Computed values

- Mo₃Co intermetallic in No. 223, at the lattice parameters of Mo₃Al: LDA (VWN) electronic DOS in a window of about ±0.2 eV centered on the Fermi energy 1.298 states/eV per atom, spin polarization near E_F -24.71 %, largest single-site spin moment (m_max) 0.932 μB
- Y6Ge3Se2S in C2/m: HISS electronic DOS in a window of about ±0.4 eV centered on the Fermi energy 0.125 states/eV per atom, enthalpy of mixing ΔH_mix from the R3̄m end members Y₂GeSe and Y₂GeS 3.574 meV/atom
- Au₂AgZn intermetallic in No. 166: BLYP electronic DOS in a window of about ±0.2 eV centered on the Fermi energy 0.275 states/eV per atom, average Fermi velocity 11.39 10⁵ m/s, intraband plasma frequency ω_p (isotropic average) 8.415 eV, intraband plasma frequency ω_p (E ∥ ab) 8.202 eV, Drude ħω_p (c-axis component) 8.825 eV, ⟨ρλ⟩ (orientational average) 9.431 10⁻¹⁶ Ω m²
- BeZn3SeTeS2 in Pmm2: DFT-r2SCAN ε(0) 9.4
- hafnium platinum sulfide (Hf₂PtS₆) in No. 164, uniaxially strained by +2% along [112̄0], zero transverse strain: rVV10 strain energy E_s 3.945 meV/atom, uniaxial stress σ (positive in tension) 2.877 GPa
- BaCu₂Sn₂ intermetallic in No. 12: WC electronic DOS in a window of about ±0.2 eV centered on the Fermi energy 0.492 states/eV per atom
- V₂MoRu intermetallic in No. 225: vdW-DF2 mean atomic volume 14.9 A^3/atom
- Gd2CN2O2 in P-3m1: HSE06+BSE (remark: doubtful) lowest direct exciton binding energy 0.680 eV, refractive index n at 589 nm with electron-hole interaction 2.058
- rock-salt NbC in No. 225, ε_[111] = +2.25%, uniaxial: DFT (LDA) electronic DOS in a window of about ±0.2 eV centered on the Fermi energy 0.370 states/eV per atom, average Fermi velocity 7.920 10⁵ m/s, strain energy E_s 7.553 meV/atom, uniaxial stress σ (positive in tension) 9.949 GPa
- Pd3B in P6322: DFT-r2SCAN cell parameter a 5.034 Å, cell length c 4.839 Å, crystal density 10.32 g/cm^3, average nearest-neighbour interatomic distance 2.091 Å [experimental value: Pd3B (Pnma): density = 10.925 g/cm³ (X-ray)]
- GaBNAs in P-6m2, +1% biaxial strain in the (0001) plane, other dimensions held: GW (G0W0 from r²SCAN) computed bandgap energy 0.41 eV
- Sr₂Ag₃In intermetallic in No. 8: DFT-PBEsol mean atomic volume 25.5 A^3/atom